Computed values

DFT-r2SCAN predicts that orthorhombic Fr2Pd3Se4 [Fmmm, No. 69] has a magnetic moment per atom of 0.00 μB per atom. DFT-r2SCAN predicts that monoclinic MnTiN2 [P2/c, No. 13] has a magnetic moment per atom of 0.00 μB per atom. DFT-r2SCAN gives HoPt3 [Pm-3m] (remark: 4f moments left out) a magnetic moment per atom of 0.00 μB per atom. DFT-r2SCAN predicts that cubic NaLi2Sb [Fm-3m, No. 225] has a magnetic moment per atom of 0.00 μB per atom. r²SCAN+rVV10 gives Ca3YCu3O6Cl2 [I4mm] a magnetic moment per atom of 0.00 μB per atom. r²SCAN+U gives orthorhombic Zn2Ni11O13 [Immm, No. 71] a magnetic moment per atom of 0.00 μB per atom. DFT-r2SCAN predicts that orthorhombic Mg6ScHf5N12 [F222, No. 22] has a magnetic moment per atom of 0.00 μB per atom. DFT-r2SCAN gives tetragonal niobium mononitride [I4_1md, No. 109] a magnetic moment per atom of 0.00 μB per atom.